At the HISS level, interstitial H near the interface of amorphous Al2O3 on amorphous InGa3Zn2O8 (1.4 Å into the amorphous InGa3Zn2O8 from interface 2, bonded to 1 O at charge +1, bonded to 2 Ga at charge -1) (remark: one site in one model; one charge is only metastable; the glass itself may hold the carrier; the same calculation in HSE06 missed its lab check) shows a (+1/-1) charge transition level above the VBM of amorphous InGa3Zn2O8 of 4.32 eV.